[vdW-DF-cx] cubic potassium fluorosilicate in Fm-3m: ρ_calc = 2.74 g cm⁻³, energy relative to competing phases = -73 meV per atom [observed: density = 2.66 g/cm³ (cubic)]
[r2SCAN+U+rVV10] CsMnCrBr₆ in R3: ρ_calc = 4.33 g cm⁻³, energy relative to competing phases = 155 meV per atom